Simulation summary

crystal & space group & functional & remark & E$_{mix}$ (ref. LaCuO$_3$ and LuCuO$_3$, both R$\bar{3}$c) [meV atom⁻¹] \\
\hline
LaLuCu$_2$O$_6$ (lanthanum lutetium copper oxide) & No. 155 & SCAN & doubtful: it includes the strain energy of another functional's geometry & 19.40 \\